Computed values

With rev-vdW-DF2, we obtain for an ordered monolayer of the carboxylic acid C5H10O2 (R-COOH → RCOO* + ½ H2, R = butyl) on pristine Al(111) (4.84 molecules per nm², 1 per cell) (remark: this kind of calculation missed its lab check; such changes were mostly too negative; a thicker slab binds a little more weakly) a work function change upon coating of -1.76 eV.
Calculations on an ordered monolayer of the phosphonic acid C7H9O3P (R-PO(OH)2 → RPO3H* + ½ H2, R = benzyl) on bare W(110) (3.54 molecules per nm², 1 per cell) with r2SCAN+rVV10 on rev-vdW-DF2 geometries (remark: this kind of calculation missed its lab check; such changes were mostly too negative) yield a work function change upon coating of -2.70 eV.
With rev-vdW-DF2, we obtain for an ordered monolayer of the phosphonic acid C11H25O3P (R-PO(OH)2 → RPO3H* + H*, R = undecyl, H* on a surface anion) on bare GaN(10-10) surface (4.06 molecules per nm², 2 per cell) (remark: this kind of calculation missed its lab check; such changes were mostly too negative; protons moved, so the layer isn't quite the equation's product) a WF shift vs. uncoated substrate (flat-band vacuum-level step) of 0.49 eV.
Calculations on an ordered monolayer of the phosphonic acid C10H6F17O3P (R-PO(OH)2 → RPO3H* + ½ H2, R = 1H,1H,2H,2H-perfluorodecyl) on theta-TaN(0001) terminated by Ta (3.84 molecules per nm², 2 per cell) with BEEF-vdW on rev-vdW-DF2 geometries (remark: this kind of calculation missed its lab check; such changes were mostly too negative; a head's P has sunk onto the metal, so it's no plain phosphonate; a packing that reacted further is lower, so the layer may not last; a proton has passed between the heads, so the equation gives their average form) yield a work function change upon coating of -0.06 eV.
With optB88-vdW on rev-vdW-DF2 geometries, we obtain for an ordered monolayer of the thiol C11H24S (R-SH → RS* + ½ H2, R = undecyl) on pristine Ta(110) (3.72 molecules per nm², 2 per cell) (remark: this kind of calculation missed its lab check; such changes were mostly too negative; noisy by about 0.05 eV) a work function change upon coating of -2.05 eV.
Calculations on an ordered monolayer of the thiol C18H38S (R-SH → RS* + H*, R = octadecyl, H* on a surface anion) on bare RuO2(110) (5.1 molecules per nm², 2 per cell) with BEEF-vdW on rev-vdW-DF2 geometries (remark: this kind of calculation missed its lab check; r2SCAN+rVV10's magnetism here may be an artefact; such changes were mostly too negative; without spin, though the layer may be magnetic) yield a work function change upon coating of -2.00 eV.
With rev-vdW-DF2, we obtain for an ordered monolayer of the carboxylic acid C19H38O2 (R-COOH → RCOO* + H*, R = octadecyl, H* on a surface anion) on uncoated rutile-phase GeO2(110) (2.8 molecules per nm², 1 per cell) (remark: this kind of calculation missed its lab check; sensitive to the slab's thickness; such changes were mostly too negative) a WF shift vs. uncoated substrate (flat-band vacuum-level step) of -2.52 eV.
Calculations on an ordered monolayer of the carboxylic acid C5H10O2 (R-COOH → RCOO* + H*, R = butyl, H* on a surface anion) on uncoated rutile-phase TiO2(110) (2.61 molecules per nm², 1 per cell) with optB88-vdW on rev-vdW-DF2 geometries (remark: this kind of calculation missed its lab check; sensitive to the slab's thickness; such changes were mostly too negative) yield a WF shift vs. uncoated substrate (flat-band vacuum-level step) of -1.40 eV.
With r2SCAN+rVV10 on rev-vdW-DF2 geometries, we obtain for an ordered monolayer of the phosphonic acid C2H7O3P (R-PO(OH)2 → RPO3H* + ½ H2, R = ethyl) on pristine Ag(111) (4.63 molecules per nm², 1 per cell) (remark: this kind of calculation missed its lab check; such changes were mostly too negative) a work function change upon coating of -0.78 eV.
Calculations on an ordered monolayer of the carboxylic acid C13H23F3O2 (R-COOH → RCOO* + H*, R = 12,12,12-trifluorododecyl, H* on a surface anion) on clean (001) surface of monoclinic HfO2 (3.79 molecules per nm², 1 per cell) with r2SCAN+rVV10 on rev-vdW-DF2 geometries (remark: this kind of calculation missed its lab check; such changes were mostly too negative; the surface may rebuild to a lower form; includes a rearrangement of the surface) yield a WF shift vs. uncoated substrate (flat-band vacuum-level step) of -0.76 eV.
Calculations on an ordered monolayer of the sulfonic acid C4H10O3S (R-SO3H → RSO3* + H*, R = butyl, H* on a surface anion) on pristine (0001) surface of hexagonal La2O3 (4.99 molecules per nm², 2 per cell) with r2SCAN+rVV10 on rev-vdW-DF2 geometries (remark: this kind of calculation missed its lab check; such changes were mostly too negative; includes a rearrangement of the surface) yield a WF shift vs. uncoated substrate (flat-band vacuum-level step) of -0.71 eV.
With optB88-vdW on rev-vdW-DF2 geometries, we obtain for an ordered monolayer of the silanetriol C10H7F17O3Si (O-H* + R-Si(OH)3 → O-Si(OH)2R* + H2O, R = 1H,1H,2H,2H-perfluorodecyl) on hydroxylated m-ZrO2 (-111) facet with 4.5 bridging OH groups per nm² (2.25 molecules per nm², 1 per cell) (remark: this kind of calculation missed its lab check; such changes were mostly too negative; the silanes aren't cross-linked; protons moved, so the layer isn't quite the equation's product; includes a rearrangement of the surface) a WF shift vs. uncoated substrate (flat-band vacuum-level step) of 0.34 eV.
With optB88-vdW on rev-vdW-DF2 geometries, we obtain for an ordered monolayer of the carboxylic acid C12H24O3 (R-COOH → RCOO* + ½ H2, R = 11-hydroxyundecyl) on bare NiAl(110) (3.46 molecules per nm², 2 per cell) (remark: this kind of calculation missed its lab check; such changes were mostly too negative; noisy by about 0.05 eV) a work function change upon coating of -1.73 eV.
Calculations on an ordered monolayer of the phosphonic acid C6H7O3P (R-PO(OH)2 → RPO3H* + H*, R = phenyl, H* on a surface anion) on bare tetragonal SrTiO3(001), SrO-ended (3.3 molecules per nm², 1 per cell) with optB88-vdW on rev-vdW-DF2 geometries (remark: this kind of calculation missed its lab check; such changes were mostly too negative; protons moved, so the layer isn't quite the equation's product) yield a WF shift vs. uncoated substrate (flat-band vacuum-level step) of 2.44 eV.
With BEEF-vdW on rev-vdW-DF2 geometries, we obtain for an ordered monolayer of the carboxylic acid C12H22O2 (R-COOH → RCOO* + ½ H2, R = undec-10-enyl) on bare RuAl(110) (5.32 molecules per nm², 2 per cell) (remark: this kind of calculation missed its lab check; r2SCAN+rVV10's magnetism here may be an artefact; such changes were mostly too negative) a work function change upon coating of -1.06 eV.
With r2SCAN+rVV10 on rev-vdW-DF2 geometries, we obtain for an ordered monolayer of the alkyne C6H10 (Si-H* + R-C≡CH → Si-CH=CHR*, R = butyl) on Si(110), with one H on each top Si atom (3.19 molecules per nm², 2 per cell) (remark: this kind of calculation missed its lab check; such changes were mostly too negative) a WF shift vs. uncoated substrate (flat-band vacuum-level step) of -0.77 eV.